DFT results

Q: What does MS-PBEl give for NdHI2 (space group P6_3/mmc) ([11-20], [0001] shear strain component = +0.75%)?
A: The net magnetic moment μ is 0.75 Bohr magnetons per atom.

Task: estimate the r2SCAN0 result for Mg2STe (space group I-42d) (at 1 GPa).
Answer: average volume per atom 26.8 Å3/atom

Q: What does LDA give for Ti4Ni3PtGe4 (space group P-43m)?
A: The electron band mass is 0.76 m_0.

Q: What does PBEsol give for CsNaPdH2 (space group I4mm) ((001)-plane biaxial strain: +1.5%)?
A: The average volume per atom is 22.1 Å3/atom.